Calculated properties

crystal & space group & system & theory & result & observed \\
\hline
magnesium silicide & Fm-3m & - & DD-RSH-CAM & calculated DD-RSH-CAM band gap 0.54 eV & band gap 0.78 eV (anti-fluorite) \\
scandium(III) telluride & Fddd & NM calculation & r2SCAN+rVV10 & mass per unit volume 5.29 g/cm³; cohesive energy E_c 4.63 eV/atom & Sc2Te3 (phase not stated): density 5.29 g/cm³, cohesive energy 4.38 eV per atom (heats of formation) \\